First-principles data

tetragonal NiIr4Y5(110) slab (P4/mmm, #123), 7.1 Å film; DFT (PBEsol); surface energy 1.48 J m-2